Task: estimate the SevenNet-l3i5 (machine-learned potential) result for CaRuO₂Te (P4/mmm, #123).
Answer: energy of formation -0.85 eV/atom

Task: estimate the PW91 result for Pd4Co2Si3 (Amm2) (spins ferromagnetic) (remark: doubtful: it includes the strain energy of another functional's geometry).
Answer: energy of formation -0.49 eV/atom